Simulation summary

Formula & Case & Method & Remark & Mean bond distance of the stretching bonds [Å] & Axial component of the bond's Cartesian interatomic force constant [eV/Å²] \\
\hline
a-SiO$_2$ with 4.1 surface OH sites per nm² & band of the antisymmetric Si-O stretch of O bonded to two Si (one mode per cell) at the reacting site after the step O-H* + Si(nPr)Cl3 → O-Si(nPr)Cl2* + HCl, 1.5 nm² per periodic cell & r2SCAN+rVV10 & one small patch, and a learned potential made the glass; the product may have lower forms & 1.611 & 27.0 \\